GGA-PBEsol run on Ti4Ta3NbC8 in P-1, B substituting for C (site 4 of 4), 1 in 16 finished: N(E) within ~0.4 eV of E_F = 0.296 states/eV per atom
r²SCAN run on tetragonal Rh2PtSn in P4/mmm, tetragonal, neutral Pt vacancy defect, simulation box of 32 atoms finished: N(E) within ~0.4 eV of E_F = 0.817 states/eV per atom
HISS run on cubic Zr8Zn7Cu in Fd-3m, cubic, well-separated dopants finished: N(E) within ~0.4 eV of E_F = 0.437 states/eV per atom
r²SCAN run on Mo3VS2Se6 in Pm finished: N(E) within ~0.4 eV of E_F = 0.289 states/eV per atom
SCAN+rVV10 run on orthorhombic VFe3 in Fmmm, orthorhombic (remark: doubtful) finished: N(E) within ~0.4 eV of E_F = 0.570 states/eV per atom, near-E_F spin polarization = -45.24 %, highest spin magnetic moment among all atomic sites = 2.497 Bohr magnetons
r2SCAN+SOC run on cubic Ti3Sn in Pm-3n, cubic finished: N(E) within ~0.4 eV of E_F = 1.435 states/eV per atom
HISS run on orthorhombic Rh3CuAl4 in Pmmm, orthorhombic, neutral Al on the Cu site, simulation box of 32 atoms finished: N(E) within ~0.4 eV of E_F = 0.228 states/eV per atom
r²SCAN run on tetragonal AgAu2InSb2 in P-4m2, tetragonal, Ag-site Li, sublattice concentration 1/4 finished: N(E) within ~0.4 eV of E_F = 0.324 states/eV per atom
GGA-PBEsol run on tetragonal CoIn2 in I4/mcm, tetragonal finished: N(E) within ~0.4 eV of E_F = 0.714 states/eV per atom
GGA-PBEsol run on Mg3Pd2Ag3 in P-62m, Al substituting for Mg, 1 in 9 finished: N(E) within ~0.4 eV of E_F = 0.321 states/eV per atom
GGA-PBEsol run on tetragonal Ta10Ge5Si in I422, tetragonal finished: N(E) within ~0.4 eV of E_F = 0.394 states/eV per atom, polycrystalline shear modulus in the Voigt-Reuss-Hill approximation = 123.5 GPa, Hill-averaged Young's modulus = 311.5 GPa, C11 = 407.4 GPa, C12 = 116.5 GPa, C13 = 141.6 GPa
HSE run on tetragonal Mg6GaAl in P4/mmm, tetragonal, Al-site Ge, sublattice concentration 1/4 finished: N(E) within ~0.4 eV of E_F = 0.351 states/eV per atom
r²SCAN run on orthorhombic Y4MnGe8 in Pmm2, orthorhombic finished: N(E) within ~0.4 eV of E_F = 0.393 states/eV per atom, near-E_F spin polarization = -18.60 %, highest spin magnetic moment among all atomic sites = 3.445 Bohr magnetons
GGA-PBEsol run on orthorhombic Sc5Si2Bi in Fmmm, orthorhombic, neutral Sc on the Bi site, simulation box of 32 atoms finished: N(E) within ~0.4 eV of E_F = 1.222 states/eV per atom
GGA-PBEsol run on trigonal TaSi2 in P3212, trigonal, Ta-site Pb, sublattice concentration 1/9 finished: N(E) within ~0.4 eV of E_F = 0.322 states/eV per atom
r2SCAN+D3(BJ)-ATM run on tetragonal AgSb3Te4 in I4/mmm, tetragonal finished: N(E) within ~0.4 eV of E_F = 0.440 states/eV per atom